Computed values

Y3Mg2RhPt2Zn (space group Amm2) | DFT-r2SCAN | ε_2 at 3 eV excluding the intraband (Drude) term: 12 | ε_2 at 5 eV excluding the intraband (Drude) term: 6.2
Pd5In6 (space group Immm) | DFT-r2SCAN | C_abs/V of a small sphere in water (400–700 nm): 25 μm²/μm³ | C_abs/V of a small sphere in water (700–1350 nm): 4.3 μm²/μm³
Ir₃Co₂ (space group R3̄m, No. 166) | DFT-r2SCAN | L* (CIELAB colour): 89 | a*: 0.00 | b*: 5 | CIE 1976 a,b chroma: 5
LaGdIn6 (space group P4/mmm) | DFT-r2SCAN | La-site V_zz: 1.75 ×10²¹ V/m² | La quadrupolar asymmetry parameter η_Q: 0.10 | magnitude of e²qQ/h at the La site: 8.74 MHz | La NQR frequency ν_NQR (highest line): 1.87 MHz | Gd-site V_zz: -2.33 ×10²¹ V/m² | Gd quadrupolar asymmetry parameter η_Q: 0.10
SrCaMgSbAs (space group Cmc21) | r2SCAN+rVV10 | electron effective mass: 0.35 mₑ
IrLi₂K₂O₄ (space group C2/m, No. 12) | DFT-r2SCAN | formation energy from the elements: -1.53 eV/atom
IrV₃N (space group Cmcm, No. 63) | DFT-r2SCAN | density of states at the Fermi level with spin-orbit coupling: 0.77 per eV per atom | atomization energy per atom with SOC: 5.86 eV/atom
CsCdZnCl5 (space group C2/c) | r2SCAN+rVV10 | ΔE(VB1–VB2): 0.01 eV
C5H9NO (space group P21/c) | r2SCAN+rVV10 | hole effective mass at 16° from the a* axis: 2.1 mₑ | m*_h,b: 12 mₑ | hole eff. mass (16° from c): 17 mₑ
GaPd₂Dy (space group Pnma, No. 62) | DFT-r2SCAN | ε_2 at 0.5 eV excluding the intraband (Drude) term: 55 | ε_2 at 0.75 eV excluding the intraband (Drude) term: 34 | ε_2 at 1 eV excluding the intraband (Drude) term: 33 | ε_2 at 1.25 eV excluding the intraband (Drude) term: 26 | ε_2 at 1.5 eV excluding the intraband (Drude) term: 23 | ε_2 at 2 eV excluding the intraband (Drude) term: 19
K4Ce3S8 (space group R-3m) | r2SCAN+rVV10 | distance to the convex hull: 103 meV/atom | cohesive energy (E_coh): 4.55 eV/atom | mass per unit volume: 3.00 g/cm3
In₃Ag₈Sr₃ (space group Immm, No. 71) | DFT-r2SCAN | L* (CIELAB colour): 89 | a*: -1 | b*: 4 | CIE 1976 a,b chroma: 4